DFT results

TaNb4Ga3 (I4/mcm)
functional: DFT-r2SCAN
Ga 4p electron count per atom (filled states): 2.3
DOS-weighted average of E − EF over occupied Ga 4p states: -2.69 eV